Computed values

According to r²SCAN, intermetallic Mo4Pd5Pt3 [C2] has a theoretical density of 13.88 g cm⁻³, an average nearest-neighbor distance of 2.722 angstrom, a unit cell dimension a of 9.165 angstrom, a lattice constant b of 8.260 angstrom, a cell parameter along the c axis of 4.812 angstrom and a β (conventional cell) of 99.50 deg.
According to r²SCAN, intermetallic Cu7Ag [P-6m2] has a theoretical density of 9.345 g cm⁻³, an average nearest-neighbor distance of 2.546 angstrom, a unit cell dimension a of 5.196 angstrom, a cell parameter along the c axis of 4.200 angstrom, an average distance from Ag to its 12 nearest neighbors of 2.606 angstrom and an average distance from Cu to its 12 nearest neighbors of 2.587 angstrom.
According to r²SCAN, A15 Nb3Ga [Pm-3n] has a theoretical density of 8.422 g cm⁻³, an average nearest-neighbor distance of 2.656 angstrom, a unit cell dimension a of 5.160 angstrom and an average distance from Ga to its 12 nearest neighbors of 2.885 angstrom. When it is measured, a = 5.171 Å (A15).
At the r²SCAN level, Fe4Co4Si3Ge [Pm] shows a theoretical density of 7.542 g cm⁻³, an average nearest-neighbor distance of 2.352 angstrom, a unit cell dimension a of 4.908 angstrom, a lattice constant b of 3.854 angstrom, a cell parameter along the c axis of 7.170 angstrom and a β (conventional cell) of 90.70 deg.
According to r²SCAN, Ga3BP4 [Amm2] has a theoretical density of 3.766 g cm⁻³, an average nearest-neighbor distance of 2.183 angstrom, a unit cell dimension a of 3.676 angstrom, a lattice constant b of 9.228 angstrom, a cell parameter along the c axis of 8.937 angstrom and an average distance from Ga to its 4 nearest neighbors of 2.336 angstrom.
At the r²SCAN level, the molybdenum tungsten oxide MoW3O6 [R3] shows a theoretical density of 11.61 g cm⁻³, an average nearest-neighbor distance of 2.067 angstrom, a unit cell dimension a of 4.626 angstrom, a cell parameter along the c axis of 17.20 angstrom, an average distance from Mo to its 6 nearest neighbors of 2.115 angstrom and an average distance from W to its 6 nearest neighbors of 2.101 angstrom.
According to HSE06, the barium strontium hafnium oxide BaSrHf2O6 [Pm] has a theoretical density of 5.317 g cm⁻³, an average nearest-neighbor distance of 2.053 angstrom, a unit cell dimension a of 5.888 angstrom, a lattice constant b of 5.683 angstrom, a cell parameter along the c axis of 6.676 angstrom and a β (conventional cell) of 108.6 deg.
At the r²SCAN level, the beryllium lead antimonide BePbSb2 [I-42d] shows a theoretical density of 6.488 g cm⁻³, an average nearest-neighbor distance of 2.580 angstrom, a unit cell dimension a of 6.159 angstrom, a cell parameter along the c axis of 12.41 angstrom and an average distance from Pb to its 4 nearest neighbors of 2.918 angstrom.
According to GGA-PBEsol, Pt2Co4Ni3IrAl10 [Cm] has a theoretical density of 8.532 g cm⁻³, an average nearest-neighbor distance of 2.452 angstrom, a unit cell dimension a of 16.98 angstrom, a lattice constant b of 4.119 angstrom, a cell parameter along the c axis of 7.100 angstrom and a β (conventional cell) of 97.63 deg.
At the r²SCAN level, intermetallic YScAl2 [P4/mmm] shows a theoretical density of 3.654 g cm⁻³, an average nearest-neighbor distance of 3.027 angstrom, an average distance from Y to its 8 nearest neighbors of 3.027 angstrom and an average distance from Sc to its 8 nearest neighbors of 3.027 angstrom.
According to HSE06, the barium strontium oxide BaSrO4 [Cmmm] has a theoretical density of 5.205 g cm⁻³, an average nearest-neighbor distance of 1.861 angstrom, an average distance from Ba to its 10 nearest neighbors of 2.699 angstrom and an average distance from Sr to its 10 nearest neighbors of 2.698 angstrom.
According to HSE06+D3, the tin cadmium mercury selenide Sn4CdHg3Se8 [R3m] has a theoretical density of 6.127 g cm⁻³, an average nearest-neighbor distance of 2.660 angstrom, a unit cell dimension a of 8.382 angstrom, a cell parameter along the c axis of 24.33 angstrom, an average distance from Hg to its 4 nearest neighbors of 2.651 angstrom and an average distance from Cd to its 4 nearest neighbors of 2.656 angstrom.
At the r²SCAN level, the sodium lithium platinum oxide Na2Li2PtO4 [Cm] shows a theoretical density of 4.968 g cm⁻³, an average nearest-neighbor distance of 1.990 angstrom, a unit cell dimension a of 9.855 angstrom, a lattice constant b of 4.378 angstrom, a cell parameter along the c axis of 6.916 angstrom and a β (conventional cell) of 134.4 deg.
According to r²SCAN, the palladium nickel tin germanide Pd4Ni4Sn3Ge [Cm] has a theoretical density of 9.911 g cm⁻³, an average nearest-neighbor distance of 2.505 angstrom, a unit cell dimension a of 7.675 angstrom, a lattice constant b of 7.464 angstrom, a cell parameter along the c axis of 7.080 angstrom and a β (conventional cell) of 115.9 deg.
At the GGA-PBEsol level, Ca2Mg10AlIn2Ga [C2] shows a theoretical density of 2.921 g cm⁻³, an average nearest-neighbor distance of 2.949 angstrom, an average distance from Ga to its 9 nearest neighbors of 3.005 angstrom and an average distance from Al to its 9 nearest neighbors of 3.028 angstrom.
At the r²SCAN level, SrCa3Pd4Ag4 [Pmm2] shows a theoretical density of 7.175 g cm⁻³, an average nearest-neighbor distance of 2.908 angstrom, a unit cell dimension a of 5.492 angstrom, a lattice constant b of 5.717 angstrom, a cell parameter along the c axis of 7.850 angstrom and an average distance from Ca to its 16 nearest neighbors of 3.305 angstrom.